{"compound": "amorphous Al2O3 with 7.2 OH per 100 Å² of surface", "system": "isopropoxodimethylaluminium adsorbed, 1.11 nm² cell", "method": "HSE06-D3(BJ)//r2SCAN+rVV10", "remark": "not checked against measurements; includes a surface proton's move; one patch of a glass that a learned potential made; the slab has a lower form", "adsorption energy of the intact molecule, negative when bound [eV]": -2.67}
{"compound": "Cl-covered Si(111)", "system": "reaction GeH4(g) + Cl* → GeH3* + HCl(g) (exchange with a surface group; the two bonds swap partners) at a surface Si atom, 1.15 nm² cell", "method": "HSE06-D3(BJ)//r2SCAN+rVV10", "remark": "not checked against measurements", "energy barrier relative to the adsorbed reactants [eV]": 3.16, "saddle-point energy relative to the reactant asymptote [eV]": 2.98, "activation barrier for the reverse reaction, starting from the adsorbed products [eV]": 2.79, "effective activation barrier E_eff (maximum height of any state above any preceding state, desorption included) [eV]": 3.16}
{"compound": "coherent epitaxial Ni film on Ag(111)", "method": "r2SCAN+rVV10", "biaxial coherency strain relative to the film's own unstrained face-centered cubic (111) plane (positive in tension) [%]": 17.6}
{"compound": "Y_Hf + V_O complex at the (010)-plane 180° domain wall in Pca2₁ orthorhombic HfO2", "system": "with the tetragonal pattern reversed and the polar layers in register, which is locally Pbca, charge +1, defect at (0, 0, 0) and (-0.25, -0.25, -0.25) of the non-polar parent's cell, 3-fold O site, one defect per 53 Å² of wall, wall moving with oxygen crossing the cation plane", "method": "LDA on r2SCAN+rVV10 geometries", "remark": "not checked against measurements; a well on the path isn't counted; uncorrected for its images' field, which can attract the wall", "overall migration barrier of the domain wall past the defect in the easier direction [eV]": 0.908, "largest overall uphill energy for the domain wall to get past the defect, harder of the two directions [eV]": 1.561}
{"compound": "wurtzite ZnO with 16.7% Li and 16.7% Y on the cation sublattice", "system": "stress-free, one quasi-random Zn32Li8Y8O48 cell", "method": "DFT-LDA", "remark": "not checked against measurements", "a lattice parameter [Å]": 3.289, "cell parameter c [Å]": 5.022}
{"compound": "rutile (100) TiO2/GeO2 SL", "system": "1 and 3 cation planes in turn, stress-free, space group P2/m", "method": "HSE06 on r2SCAN+rVV10 geometries", "remark": "not checked against measurements", "calculated band gap [eV]": 3.13}
{"compound": "SnH4 adsorbed on the clean Cu(111) surface", "system": "coverage 1.14 per nm², reacted: split into SnH2 (on Cu) and 2 × H (on Cu), 2 Sn-H bonds opened", "method": "RPBE", "remark": "the same calculation in r2SCAN+rVV10 missed its lab check", "reactive adsorption energy E_ads vs. gas-phase adsorbate (more negative = stronger binding) [eV]": -0.81}
{"compound": "gaseous Ni(vtms)(CO)2", "system": "name: dicarbonyl(vinyltrimethylsilane)nickel", "method": "PBE0-D3(BJ)//ωB97X-D3(BJ)", "remark": "not checked against measurements", "vertical EA [eV]": 0.34, "adiabatic electron affinity Eea [eV]": 0.60, "anion vertical detachment energy [eV]": 0.91}
{"compound": "Si3H8* dissociation to SiH3SiHSiH3* + H* over the Ru/Si-terminated CsCl-type RuSi(110) slab", "method": "rev-vdW-DF2", "remark": "the surface itself rearranges; it probably has a faster way to split", "stretched Si-H bond length in the TS geometry (bond breaking) [Å]": 2.23, "rigid-slab imaginary frequency at the first-order saddle point, given as a positive number [1/cm]": 121, "q_ads(TS), net Bader charge [e]": 0.18, "ΔZPE‡ (forward) [eV]": -0.04}
{"compound": "gaseous Mo(CO)(N2)", "system": "name: carbonyl(dinitrogen)molybdenum", "method": "PBE0-D3(BJ)//ωB97X-D3(BJ)", "remark": "not checked against measurements; a ground state's spin is unsure", "adiabatic ionization energy [eV]": 6.50, "vertical EA [eV]": 0.99, "adiabatic electron affinity Eea [eV]": 1.24, "anion vertical detachment energy [eV]": 1.39}
{"compound": "gaseous Ir(dmae)", "system": "name: (2-dimethylaminoethoxo)iridium", "method": "ωB97X-D3(BJ)", "Hirshfeld charge of the iridium atom [e]": -0.05, "Hirshfeld charge on the 2-dimethylaminoethoxo ligand [e]": 0.05}
{"compound": "self-trapped holes (a peroxide at charge +2) in amorphous In-Zn oxide (In:Zn = 1:3)", "system": "on atoms within a few Å of an O site at the top of the valence band, originally bonded to Zn at 1.91 Å, Zn at 2.06 Å, Zn at 2.08 Å, In at 2.15 Å", "method": "HSE06 hybrid DFT", "remark": "a learned potential made the glass; not checked against measurements, and a related check on crystals missed; one site in one model", "(2+/0) charge transition level below the CBM [eV]": 1.46, "(2+/0) charge transition level above the VBM [eV]": 0.61}
{"compound": "α-quartz SiO2(0001) with 9.7 geminal silanols per nm², after adsorbing 5.6 HF per nm²", "system": "1.44 nm² cell", "method": "r2SCAN+rVV10", "remark": "from a provisional projection", "bond-averaged H-O ICOHP for added H atoms with O coordination number 1 [eV]": -9.04, "mean ICOBI per H–O bond, added H with 1 O neighbours": 0.73}
{"compound": "3C-SiC (F-43m) with Ga on 6.25% of the C sites (3.0×10²¹ cm⁻³)", "system": "periodic array of neutral dopants, at the undoped r2SCAN lattice, no spin-orbit coupling", "method": "TASK on r2SCAN geometries", "remark": "not checked against measurements", "calculated band gap of the pristine host [eV]": 1.990}
{"compound": "dissociation of adsorbed SiH2I2 into SiH2I* and I* on Si-terminated Mo3Si(110)", "method": "harmonic transition-state theory on rev-vdW-DF2", "remark": "this method missed its lab check on barriers; it probably has a faster way to split", "log₁₀ of the forward rate constant kf (s⁻¹) at 200 °C": 11.1, "log₁₀ of the forward rate constant kf (s⁻¹) at 300 °C": 11.3, "log₁₀ of the forward rate constant kf (s⁻¹) at 400 °C": 11.5, "log10 kb (s⁻¹ per site, unit coverages) at 300 °C": 8.7, "common logarithm of the reaction probability per molecule striking the surface from the gas at 300 °C": 0.0}
{"compound": "IrH(PF3)2(ads) → Ir(PF3)2(ads) + H(ads) on Si-terminated IrSi(011) (axes b < a < c)", "method": "harmonic transition-state theory on optB88-vdW//rev-vdW-DF2", "remark": "the same calculation in rev-vdW-DF2 missed its lab check on barriers", "log₁₀ of the forward rate constant kf (s⁻¹) at 200 °C": 8.8, "log₁₀ of the forward rate constant kf (s⁻¹) at 300 °C": 9.6, "log₁₀ of the forward rate constant kf (s⁻¹) at 400 °C": 10.1, "log10 kb (s⁻¹ per site, unit coverages) at 300 °C": 8.5}
{"compound": "Ta", "space_group": "Im-3m", "system": "Mg on Ta's site at the coherent twin boundary on (112), after sliding sideways from the ideal structure", "method": "r2SCAN meta-GGA", "remark": "not checked against measurements; the reference site may not be converged", "E_seg at the site nearest the fault plane, negative for binding [eV]": -0.080}
{"compound": "MoAl5", "space_group": "R-3c, #167", "system": "0.2 at.% excess Mo", "method": "RPBE + dilute-defect thermodynamics", "remark": "the same calculation in r2SCAN missed its lab check on diffusion in compounds", "effective Ea of diffusion by the Al vacancy mechanism at 300 °C, basal plane, sum of formation and migration energies [eV]": 0.86, "apparent basal-plane diffusion activation energy at 300 °C, Al antisite–vacancy complex mechanism, formation plus migration [eV]": 9.28, "apparent basal-plane diffusion activation energy at 300 °C, Mo antisite–vacancy complex mechanism, formation plus migration [eV]": 1.92, "Q_eff (E_f + Em) for diffusion via Al interstitials, ⊥ c, 300 °C [eV]": 4.90}
{"compound": "gas-phase reaction ZrCl2(NMe2)2 → ZrCl(NMe2)2 + Cl", "method": "a collision-limit estimate on r2SCAN-D4//PBE0-D3(BJ)", "remark": "not checked against measurements", "upper-bound log10 k(p→∞) at 200 °C, with k in s⁻¹": -39.2, "upper-bound log10 k(p→∞) at 300 °C, with k in s⁻¹": -29.4, "upper-bound log10 k(p→∞) at 400 °C, with k in s⁻¹": -22.6}
{"compound": "WO3", "space_group": "P2_1/c, #14", "system": "aluminum interstitial defect (Al_i)", "method": "HSE06 hybrid DFT", "remark": "this charge state isn't settled", "minimum Al–O interatomic distance in charge state +3 [Å]": 1.93, "minimum Al–O interatomic distance in charge state +2 [Å]": 1.92}
{"compound": "complex of RhH(CH2CHCH2)2 with BH2CH2CHCH2 formed when Rh(CH2CHCH2)3 and BH3 exchange ligands in the gas phase", "system": "singlet", "method": "ωB97M-V//ωB97X-D3(BJ)", "remark": "not checked against measurements", "H(298 K) − ΣH(free reactants, 298 K) [kJ/mol]": -106.6}
{"compound": "elementary step CHC* + O* → C2* + OH* on Ir(211)", "method": "RPBE//rev-vdW-DF2", "reaction barrier referenced to the separately adsorbed reactants [eV]": 2.44}
{"compound": "the gas-phase reaction SeH(NEt2) → SeH2 + EtN=CHMe", "method": "ωB97M-V//PBE0-D3(BJ)", "remark": "not checked against measurements", "ΔrH(298 K) [kJ/mol]": -0.1, "ΔG (298 K, 1 bar) [kJ/mol]": -51, "ΔG (500 K, 1 bar) [kJ/mol]": -87, "ΔG (700 K, 1 bar) [kJ/mol]": -121}
{"compound": "CuCp adsorbed on Al-terminated θ-CuAl2(001)", "method": "rev-vdW-DF2", "q_ads (Bader) [e]": -1.13, "adsorption-induced work function shift Δφ for a surface area of 1.46 nm² per adsorbate [eV]": -0.08, "highest harmonic wavenumber of the adsorbate [1/cm]": 3153}
{"compound": "pseudomorphic Cu on TiN(111) with a full monolayer of O on the next N sites", "system": "1 monolayer", "method": "r2SCAN+rVV10", "remark": "an idealized termination", "E_vac − EF [eV]": 5.12, "shortest interfacial bond length to substrate O [Å]": 1.97, "average Bader charge of the first-layer atoms [e]": 0.22, "absolute Hirshfeld spin moment per atom of the top layer [μB]": 0.00, "εd − EF (top layer) [eV]": -1.76}
{"compound": "amorphous In-Ga-Zn oxide (In:Ga:Zn = 1:2:1)", "system": "O atom (neighbours Ga at 1.91 Å (which has 3 O), Zn at 1.97 Å (4 O), Zn at 2.04 Å (4 O), In at 2.47 Å (6 O); 3.07 Å from the defect) at an O vacancy (charge +1; the missing O was bonded to 1 In and 2 Ga; nearest metals Ga at 1.6 Å, Ga at 2.8 Å, In at 2.8 Å, In at 2.9 Å and Zn at 3.2 Å)", "method": "r2SCAN meta-GGA", "remark": "a learned potential made the glass; this form is never the stable one in HSE06", "s-orbital spin population in the atom's PAW sphere [electrons]": 0.005, "p component of the local spin magnetization in the PAW sphere [electrons]": 0.051}
{"compound": "Sr-doped polar orthorhombic ZrO2 (Pca2₁) with Sr on 6.25% of cation sites and charge-compensating vacancies on 3.12% of O sites", "system": "(111) film at 0% biaxial strain, one quasi-random Zr30Sr2O62 cell", "method": "r2SCAN+rVV10", "remark": "not checked against measurements", "average clamped static dielectric constant": 25.5, "clamped out-of-plane dielectric constant of the film (static)": 26.7, "mean optical dielectric constant": 4.92, "long-axis (a) static dielectric constant, strain-clamped": 22.2, "ε22^S (static)": 25.6, "low-frequency dielectric constant along [001], the polar axis, at constant strain": 28.8}
{"compound": "ZnGaInO4", "space_group": "P2/m, #10", "system": "oxygen self-interstitial (O_i), Ga and Zn ordered in rows, charge 0, on the O site with 1 Ga at 1.94 Å and 3 In at 2.21 to 2.23 Å, atom: O with 2 Ga at 1.87 to 1.90 Å and 1 Zn at 1.97 Å, 4.7 Å from the defect", "method": "HSE06 ΔSCF on r2SCAN geometries", "remark": "such values missed their lab check", "O 1s BE shift referenced to the same crystallographic site in the pristine host [eV]": -0.22, "O 1s BE shift referenced to the mean over O sites in the pristine host [eV]": 0.06}
{"compound": "InGaZnO4 (R3m) with Zr on 25% of the Zn sites (3.1×10²¹ cm⁻³)", "system": "crystal with Ga and Zn in separate layers, periodic array of neutral dopants, at the undoped r2SCAN lattice, no spin-orbit coupling", "method": "LAK on r2SCAN geometries", "remark": "not checked against measurements; the valence band edge is ill-defined", "mean energy of the second-lowest Zr d level in the conduction band (above the valence band edge) [eV]": 4.94, "bottom of the second-lowest Zr d level in the conduction band (above the valence band edge) [eV]": 4.74, "top of the second-lowest Zr d level in the conduction band (above the valence band edge) [eV]": 5.23, "filling of the second-lowest Zr d level in the conduction band [%]": 0.0, "share on Zr of the second-lowest Zr d level in the conduction band [%]": 68}
{"compound": "NiSi2", "space_group": "Fm-3m, #225", "system": "substrate-free layer, 2.18 nm thick, parallel to the (111) plane, 21 atomic layers, both faces Si-terminated and cut 0.78 Å above the next Ni layer, 300 K, current along [1-21]", "method": "PBEsol on rescaled r2SCAN geometries", "remark": "not checked against measurements", "ballistic-limit G/W [G₀/nm]": 14.6, "ballistic conductance normalised to cross-sectional area [×10¹⁵ S/m²]": 0.518, "area-normalized ballistic conductance relative to bulk": 0.851, "ratio of electrical conductivity to that of the bulk for a common constant relaxation time": 0.679}
{"compound": "a free-standing (0001) film of 3 cation layers cut from wurtzite (P63mc) AlN", "system": "2×2 cell, with 1 × (N³⁻ added on the positive face and N³⁻ taken off on the negative face) per 33 Å² cell", "method": "PBEsol on r2SCAN+rVV10 geometries", "remark": "not checked against measurements; unsure, as the film's gap is nearly or fully closed in r2SCAN+rVV10", "specific surface energy (mean of both faces) [J m⁻²]": 3.20, "energy difference ΔE relative to the bulk P63mc wurtzite polymorph [meV per cation]": 1107.9, "vacuum-level shift on going from the negatively to the positively polarised face [eV]": -0.19}
{"compound": "gas-phase reaction Nb(NtBu)H(NEt2)2 → Nb(NtBu)(NEt2) + HNEt2", "method": "PBE0-D3(BJ)", "magnitude of the imaginary frequency at the transition state [1/cm]": 1120, "TS Nb-H bond distance (cleaving bond) [Å]": 1.922, "TS Nb-N bond distance (cleaving bond) [Å]": 2.102, "d(N-H) of the forming bond in the transition state [Å]": 1.281}